Calculated properties

At the DFT-r2SCAN level, monoclinic Sr2Ti3O8 [C2/m, No. 12] shows a formation energy per atom of -3.38 eV atom⁻¹.

According to r2SCAN+rVV10, Ca3TlN [P63/mmc] has a formation energy per atom of -0.77 eV atom⁻¹.

According to r2SCAN+D4, LiLuCl4 [I41/a] has a formation energy per atom of -2.41 eV atom⁻¹.

According to DFT-r2SCAN, cubic YRh2Pb [Fm-3m, No. 225] has a formation energy per atom of -0.60 eV atom⁻¹.

According to DFT-r2SCAN, rhombohedral RbCaCl3 [R-3c, No. 167] has a formation energy per atom of -2.58 eV atom⁻¹.

At the DFT-r2SCAN level, trigonal Na2Re3O9 [P-3m1, No. 164] shows a formation energy per atom of -1.85 eV atom⁻¹.

According to DFT-r2SCAN, trigonal LiNiZrN2 [P3m1, No. 156] (nonmagnetic calculation) has a formation energy per atom of -0.90 eV atom⁻¹.

At the DFT-PBEsol level, trigonal RbTi2N3 [P-3m1, No. 164] shows a formation energy per atom of -1.24 eV atom⁻¹.

According to DFT-r2SCAN, CaBr2 [Pnma] has a formation energy per atom of -2.24 eV atom⁻¹. Measurements on CaBr2 (Pnnm) find a formation enthalpy of -682.8 kJ/mol, or -2.359 eV/atom.

According to r2SCAN+D4, WTe2O7 [Pmn21] has a formation energy per atom of -1.53 eV atom⁻¹.

At the DFT-r2SCAN level, CuIrO2 [R-3m] shows a formation energy per atom of -0.56 eV atom⁻¹.

At the r2SCAN+rVV10 level, trigonal Au3ScCl6 [P-31c, No. 163] shows a formation energy per atom of -1.15 eV atom⁻¹.

According to DFT-r2SCAN, tetragonal K2Mn2SbP [P4mm, No. 99] has a formation energy per atom of -0.60 eV atom⁻¹.

According to DFT-r2SCAN, Cs2Na3(CN2)2(N3) [Fmmm] has a formation energy per atom of -0.41 eV atom⁻¹.

At the DFT-r2SCAN level, orthorhombic Be2SiP3 [Imm2, No. 44] shows a formation energy per atom of -0.29 eV atom⁻¹.

At the vdW-DF-cx level, rhombohedral Zr2AsTe2 [R-3m, No. 166] shows a formation energy per atom of -1.05 eV atom⁻¹.